Computed values

* bare Co(0001) surface, Mo atom (in F5Mo; bonded to 5 F, and to Co of the surface) of reacted MoF6 (split into F5Mo (on Co) and F (on Co)), adsorbate coverage of 1.19 per nm²: r2SCAN+rVV10 (remark: other products may be lower) minimum bond distance r_min(Mo–F) 1.85 Å, distance from Mo to its farthest bonded F neighbor 2.04 Å, Mo(adsorbate)-Co(surface) bond distance 2.46 Å, height above the topmost non-hydrogen atom of the adsorbate-free surface 2.2 Å